First-principles data

| Crystal | Space group | Functional | Elastic shear modulus [GPa] | Young's modulus (Y) [GPa] |
|---|---|---|---|---|
| RbTlHfSe3 | P21/m | r²SCAN+rVV10 | 16 | 39 |